crystal & space group & functional & remark & E_mix (ref. La2Ti2SiO9 and La2Ti2GeO9, both C2/m) [meV per atom] \\
\hline
La4Ti4SiGeO18 & Cm & r2SCAN+D3(BJ)-ATM & doubtful: the cell and its end members may not have kept one structure & -0.728 \\